Calculated properties

r²SCAN run on (01-13) Be1 N2 Si1 surface (P3m1) (remark: may be polar) finished: surface energy γ = 1.98 J m-2
r²SCAN run on Ba1 Mn1 O2 (Imma) finished: maximum local magnetic moment = 3.33 Bohr magnetons, volume magnetization μ_0M = 0.00 T, lowest energy among non-FM spin configurations, referenced to FM = -256 meV per magnetic atom
PBEsol+DMFT at 600 K with a fixed double counting, paramagnetic run on Ca1 Co1 H1 Si1 (P4/nmm), double counting: fixed, bands: pbesol, kelvin: 600 finished: PM-state E_gap (DMFT) = 0.0 eV, DMFT mass enhancement = 1.20, γ per formula unit (DMFT) = 3.0 mJ/(mol K²), max. long-lived local moment m_z (DMFT, PM phase) = 0.10 Bohr magnetons, maximum DMFT instantaneous local moment √⟨m_z²⟩ = 1.34 Bohr magnetons
r2SCAN+U run on Fe1 Li1 O7 P2 (P21/m) finished: ΔH_f = -2.21 eV/atom
r2SCAN+U run on Co1 Cu1 In1 O4 (R3m) finished: ΔH_f = -1.30 eV/atom
r²SCAN run on Al1 C2 Mn2 Nb1 (P63/mmc) finished: ΔH_f = -0.28 eV/atom
GGA-PBEsol run on TiTa7Fe4Ir6Sn8 (P-4m2) finished: mass density = 13.09 g/cc, energy above the convex hull of competing phases = 41 meV atom⁻¹, electronic density of states at the Fermi level N(E_F) = 0.10 per eV per atom
r2SCAN+rVV10 run on Au1 O1 Sb1 (Pcca) finished: mass density = 8.51 g/cc, energy above the convex hull of competing phases = 284 meV atom⁻¹, cohesive energy (E_coh) = 3.68 eV/atom, electronic density of states at the Fermi level N(E_F) = 0.11 per eV per atom
r²SCAN run on Cu3 Hf2 Li3 (P4/mmm) finished: ΔH_f = -0.02 eV/atom
HSE run on Bi1 Fe1 O4 (I41md) finished: calculated minimum direct band gap = 1.36 eV, mass density = 7.60 g/cc, energy above the convex hull of competing phases = 99 meV atom⁻¹
r²SCAN run on H4 Pd1 Sc5 (P4/mmm) finished: mass density = 3.93 g/cc, energy above the convex hull of competing phases = 54 meV atom⁻¹, cohesive energy (E_coh) = 3.95 eV/atom, electronic density of states at the Fermi level N(E_F) = 0.47 per eV per atom
r2SCAN+rVV10 run on As3 Fe2 Ta1 (P63/mcm) finished: maximum local magnetic moment = 2.66 Bohr magnetons, volume magnetization μ_0M = 0.00 T, absolute value of the spin polarization at E_F = 0.00 %, lowest energy among non-FM spin configurations, referenced to FM = -110 meV per magnetic atom
r2SCAN+rVV10 run on WNi3P4 (P-1) finished: ΔH_f = -0.37 eV/atom
r2SCAN+rVV10 run on Mn2 S4 V1 (Cmmm) finished: mass density = 3.89 g/cc, energy above the convex hull of competing phases = 20 meV atom⁻¹, cohesive energy (E_coh) = 4.53 eV/atom, electronic density of states at the Fermi level N(E_F) = 0.19 per eV per atom
r²SCAN run on Ir1 Mo3 Te5 (P-1) finished: calculated E_gap = 0.00 eV
r2SCAN+rVV10 run on Mn2SiTe4 (P-4m2) finished: volume = 29.6 Å3/atom